Computed values

| crystal | space group | theory | remark | mixing energy relative to V2WMoS8 and Ti2WMoS8 in the Pmm2 structure [meV per atom] |
|---|---|---|---|---|
| MoWVTiS8 | Pmm2, no. 25 | PET-MAD-S 1.6 (machine-learned potential) | doubtful: it includes the strain energy of another functional's geometry | 4.159 |